First-principles data

## Ta$_2$WMo$_2$ in Fmm2, #42, (010) facet, 4.6 Å thick film
PET-MAD-S 1.6 (machine-learned potential) results
surface energy: 2.81 J/m2

## Hf$_2$Nb$_2$TiC$_5$ in R$\bar{3}$m, #166, Zr$_{Hf}$ center, 16.7% Zr-doped
r2SCAN results
density of states within about 0.4 eV of the Fermi level: 0.240 states/eV per atom

## AgCu$_2$Al in Pmmn, #59
PBEsol results
density of states within about 0.2 eV of the Fermi level: 0.325 states/eV per atom
shear modulus (Hill average): 42.01 GPa
Young's modulus (Hill average): 114.4 GPa
Poisson's ratio (Hill average): 0.361
longitudinal speed of sound in a polycrystal: 4.886 km/s
transverse speed of sound in a polycrystal: 2.276 km/s

## TaVGe in Pnma, #62, (010) facet, 3.4 Å thick film
HSE06 results
density of states within about 0.2 eV of the Fermi level: 0.449 states/eV per atom

## WRh3 in P63/mmc, Fe substituting for W, 1 in 6
PET-OMat-S (machine-learned potential) results
substitution energy: 1.02 eV

## KNaAl$_2$Si$_2$ in P4mm, #99, V$_{Na}^{×}$ center, 48-atom supercell, elemental reference states
AM05 results
remark: doubtful: it includes the strain energy of another functional's geometry
formation energy: 0.71 eV

## Al$_8$C$_3$N$_4$ in R$\bar{3}$m, #166, Cl$_{N}$ center (site 2 of 2), substituted fraction x = 1/12
r2SCAN results
remark: doubtful
substitution energy: 5.49 eV

## Cu$_5$Al$_2$Si in I4/mmm, #139, (100) facet, 9.4 Å thick film
optB86b-vdW results
remark: doubtful: it includes the strain energy of another functional's geometry
surface energy: 1.48 J/m2